ordered In0.5Al0.5Cl3, Se on the Cl site in a sheet, 1-in-24 replacement; HISS (remark: doubtful); electron affinity (EA) 5.49 eV
MgGeN2 (magnesium germanium nitride) [I-42d], (110) slab, 8.3 Å thick; DFT-LDA; electron affinity (EA) 3.64 eV
K3LaF6(010) surface [C2/m], 6.7 Å thick; GGA-PBEsol; electron affinity (EA) 1.58 eV
CaZrO3 (calcium zirconium trioxide) [R3c], (11-20) slab, 11.3 Å thick; GGA-PBEsol; electron affinity (EA) 2.09 eV
ordered PbSn2S1.5Se1.5(10-10) surface [P-3m1], 10.8 Å thick; r²SCAN; electron affinity (EA) 4.19 eV
ordered In0.8Ga0.2As0.8Sb0.2(100) surface [I-4m2], 8.6 Å thick; mBEEF; electron affinity (EA) 4.17 eV
Na2TlPS4 [I-42m], (100) surface, 10.6 Å film; r²SCAN+rVV10; electron affinity (EA) 3.04 eV
ordered Sc0.5Al0.5N(11-20) surface [P3m1], 8.3 Å thick; mBEEF; electron affinity (EA) 2.13 eV